First-principles data

Task: estimate the HISS result for interstitial H near the interface of SiO2 on Si0.75Ge0.25(110) strained to Si (0.2 Å into the Si0.75Ge0.25 from interface 1, bonded to 1 Si at charge +1, bonded to 1 Si at charge -1) (remark: one site in one model; one charge is only metastable; its rebonding leaves an atom further out short of a bond; the same calculation in HSE06 missed its lab check).
Answer: transition level above valence band of Si0.75Ge0.25 (+1/0) 1.20 eV

Q: What does HISS give for a Si vacancy with added H near the interface of pseudomorphic Si0.75Ge0.25 on Si(001) (3.4 Å into the Si from interface 1) (remark: one site in one model; one charge is only metastable; the same calculation in HSE06 missed its lab check)?
A: The transition level above valence band of Si0.75Ge0.25 (+1/0) is -0.01 eV and the transition level above valence band of Si0.75Ge0.25 (-1/-2) is 1.13 eV.